Computed values

[PBE] La4TeS3O4 in Cm: atomic volume = 20.7 Å3/atom
[PBEsol] Lu₂PtCoC₂ in Pmmm: ρ = 11.81 g cm⁻³, average nearest-neighbor distance = 2.042 Å, unit cell dimension a = 3.553 Å, length of lattice vector b = 3.785 Å, c = 6.563 Å, average nearest-neighbor distance at the 2-coordinate Pt site = 1.892 Å
[PBE] ordered Ge₁.₅Si₁.₅N₄ in R3, -1% isotropic strain within the (0001) plane (remark: doubtful): hole conductivity effective mass (directional harmonic mean) = 1.355 mₑ, strain energy = 3.401 meV/atom
[PBEsol] Al5P2As3 in Imm2, on the lattice of Ga5P2As3 (remark: doubtful): effective mass of electrons = 0.31 mₑ